Calculated properties

SnReS4 (space group P-6m2), at 1 GPa by r2SCAN+rVV10 => average volume per atom 19.8 Å³ per atom
Ir2PtNiSi4 (iridium platinum nickel silicide) (space group Pm, monoclinic), -2% biaxial strain in the (100) plane by DFT-PBEsol => average volume per atom 13.5 Å³ per atom
MgSn5O6 (magnesium tin oxide) (space group P4mm, tetragonal), -1.5% biaxial strain in the (001) plane by PBE+D3(BJ) => average volume per atom 17.1 Å³ per atom
Ni4GeSi (space group Pmmn), -0.8% uniaxial strain along [010] by MACE-MPA-0 (machine-learned potential) => average volume per atom 11.4 Å³ per atom
LuAuSSe (space group I4_1md, tetragonal) by DFT-r2SCAN => average volume per atom 22.6 Å³ per atom
GaAlO3 (gallium aluminum oxide) (space group R3m, rhombohedral), +2% biaxial strain in the (0001) plane by DFT-PBEsol => average volume per atom 10.0 Å³ per atom
Ta2WMo2 intermetallic (space group Fmmm, orthorhombic), +3% biaxial strain in the (001) plane by DFT-PBEsol => average volume per atom 16.8 Å³ per atom
ordered Zr0.5Ti0.5O2 (space group P2_12_12, orthorhombic) by DFT-PBE => average volume per atom 11.6 Å³ per atom